Q: What does transition-state theory on rev-vdW-DF2//r²SCAN+rVV10 (no better than guessing on published processes) give for the initial uptake of Mo(C6H6)2 with no inhibitor on (100) face of Cu$_2$O with 5.6 bridging OH groups per square nanometer, as a model of natively oxidized copper, against amorphous SiO$_2$ with 4.1 OH groups per square nanometer (precursor pressure of 10 Pa) (remark: this method missed its lab check on sticking probabilities; first steps on ideal surfaces, not a film's selectivity; one patch of a glass that a learned potential made; the limits are for a further step that takes 1 s or no time; the slab has a lower form; this approach missed its lab check on selectivity; uptake on SiO2 may be too low; uptake on oxidised Cu may be too low)?
A: The lower limit of log10 of the uptake rate on oxidized Cu over that on SiO$_2$ at 150 °C is -8.3, the lower limit of log10 of the uptake rate on oxidized Cu over that on SiO$_2$ at 250 °C is -6.6, the lower limit of log10 of the uptake rate on oxidized Cu over that on SiO$_2$ at 350 °C is -6.3, the upper limit of log10 of the uptake rate on oxidized Cu over that on SiO$_2$ at 150 °C is -4.9, the upper limit of log10 of the uptake rate on oxidized Cu over that on SiO$_2$ at 250 °C is -1.2 and the upper limit of log10 of the uptake rate on oxidized Cu over that on SiO$_2$ at 350 °C is 1.4.